With r2SCAN+U shifted to the HSE06 gap, we obtain for rhombohedral URbCl6 (R-3m) an absorption threshold for vertical transitions at α = 1 μm⁻¹ of 3.76 eV, a calculated onset–gap separation (E_onset − E_gap) of 0.28 eV, an absorption threshold for vertical transitions at α = 10 μm⁻¹ of 4.02 eV, an α_dir(589 nm) of 0.00 per μm and an ideal solar cell efficiency for a 0.5 μm thick absorber with direct absorption only of 0.4 %.

Calculations on monoclinic Sc3Ag2CsTe6 (C2/m) with HSE06 yield a calculated E_gap of 0.94 eV.